Calculated properties

1. Mg3Se2S in Cc: HSE computed smallest direct band-gap energy E_g,dir 3.83 eV
2. Sn₂Tl₂S₃ in C2/c: HSE computed smallest direct band-gap energy E_g,dir 1.59 eV, computed band-gap energy (incl. SOC) 1.30 eV, density 6.02 g cm⁻³, energy above the lowest-energy combination of other phases -9 meV per atom; vs experiment: Sn2Tl2S3 (monoclinic): density = 6.55 g/cm³ (X-ray)